Computed values

InGa2AlO6 [R3], neutral vacant indium site, pure-element reservoirs, 40-atom supercell
functional: MACE-MPA-0 (machine-learned potential)
formation enthalpy: 7.3 eV

SnGe2SeTe2 [P3m1], neutral vacant selenium site, pure-element reservoirs, 24-atom supercell
functional: PET-MAD-S 1.6 (machine-learned potential)
remark: doubtful: it includes the strain energy of another functional's geometry
formation enthalpy: 2.2 eV

In3GaAl2Sb6 [Cm], neutral vacant antimony site (site 6 of 6), pure-element reservoirs, 36-atom supercell
functional: DFT-LDA
remark: doubtful: it includes the strain energy of another functional's geometry
formation enthalpy: 3.2 eV

Sc2InN3 [Immm], neutral oxygen interstitial, 30-atom supercell under +2.4% (001) biaxial strain ({110} of the parent cubic lattice), pure-element chemical potentials
functional: r2SCAN+rVV10
remark: doubtful: it includes the strain energy of another functional's geometry
formation enthalpy: 0.3 eV

SnGe6Si [P3m1], neutral vacant silicon site, pure-element reservoirs, 32-atom supercell
functional: optB86b-vdW
remark: doubtful: it includes the strain energy of another functional's geometry
formation enthalpy: 0.0 eV

Ru3Ni [P-6m2], neutral Ru-on-Ni antisite, under +1% of biaxial strain in the (0001) plane, 36-atom cell, Ru-rich
functional: r2SCAN meta-GGA
remark: doubtful: it includes the strain energy of another functional's geometry
formation enthalpy: 0.1 eV

HfZrN2 [P-6m2], neutral vacant zirconium site, pure-element reservoirs, 36-atom supercell
functional: DFT (PBEsol)
formation enthalpy: 4.4 eV

Hf2ZrS5Te [P3m1], neutral vacant zirconium site, pure-element reservoirs, 36-atom supercell
functional: PET-OMat-S (machine-learned potential)
remark: doubtful: it includes the strain energy of another functional's geometry
formation enthalpy: 8.0 eV

Hf2ZrS3Se3, neutral vacant selenium site (next to 1 Hf and 2 Zr) in a sheet, pure-element reservoirs, 27-atom supercell
functional: DFT (PBEsol)
formation enthalpy: 2.9 eV

GeBi2Sb2Te7 [P-3m1], neutral bismuth antisite on the antimony site, pure-element reservoirs, 36-atom supercell
functional: rev-vdW-DF2
formation enthalpy: -0.3 eV

Pb4SnSe5 [C2/m], neutral Se vacancy (site 1 of 3), 30-atom cell, from the pure elements
functional: r2SCAN+SOC
remark: doubtful: it includes the strain energy of another functional's geometry
formation enthalpy: 2.1 eV

elemental ruthenium (Ru) [Fm-3m], neutral native ruthenium interstitial, pure-element reservoirs, 27-atom supercell
functional: AM05
remark: doubtful: it includes the strain energy of another functional's geometry
formation enthalpy: 7.9 eV

TiNbRu4Al2 [R-3m], neutral ruthenium antisite on the titanium site, pure-element reservoirs, 32-atom supercell
functional: DFT (PBEsol)
formation enthalpy: 2.6 eV

GeBiSbTe4 [R3m], neutral native germanium interstitial, pure-element reservoirs, 28-atom supercell
functional: r2SCAN+rVV10
formation enthalpy: 2.0 eV

GaB5As6 [Pmm2], neutral gallium antisite on the arsenic site (site 3 of 4), pure-element reservoirs, 24-atom supercell
functional: DFT (PBEsol)
remark: doubtful
formation enthalpy: 1.9 eV

PbFCl-type zirconium oxide sulfide, neutral vacant sulfur site, pure-element reservoirs, 24-atom supercell
functional: DFT (PBE)
formation enthalpy: 2.8 eV

WMoTe4 [Pmma], neutral vacant tungsten site, pure-element reservoirs, 24-atom supercell
functional: DFT-LDA
remark: doubtful: it includes the strain energy of another functional's geometry
formation enthalpy: 2.8 eV

Li4BaP2 [I4_1/amd], neutral vacant barium site, pure-element reservoirs, 28-atom supercell
functional: DFT (PBEsol)
formation enthalpy: 5.0 eV

SnC [R3m], neutral Sn vacancy (site 2 of 4), 32-atom cell, C-rich
functional: PBE+D3(BJ)
remark: doubtful: it includes the strain energy of another functional's geometry
formation enthalpy: 3.8 eV

SrCaAu4O8 [I-4], neutral vacant oxygen site (site 1 of 2), pure-element reservoirs, 28-atom supercell
functional: SevenNet-l3i5+D3(BJ) (machine-learned potential)
formation enthalpy: 1.8 eV

hcp metallic lithium, neutral monovacancy, pure-element reservoirs, 48-atom supercell
functional: optB88-vdW
remark: doubtful: it includes the strain energy of another functional's geometry
formation enthalpy: 0.6 eV
lab value: Li (Im-3m): vacancy formation energy = 0.48 eV (high end of differing experimental values)

Ba2GeSi [Amm2], neutral Ba interstitial, 28-atom cell, from the pure elements
functional: DFT (PBEsol)
formation enthalpy: 2.4 eV

MgGa3 [P6_3/mmc], neutral hydrogen interstitial, 24-atom supercell, Mg-rich conditions
functional: BLYP
remark: doubtful: it includes the strain energy of another functional's geometry
formation enthalpy: 0.9 eV

2H-niobium(IV) selenide, neutral native selenium interstitial, 24-atom supercell, Nb-rich conditions
functional: MACE-MPA-0 (machine-learned potential)
remark: doubtful: it includes the strain energy of another functional's geometry
formation enthalpy: 3.6 eV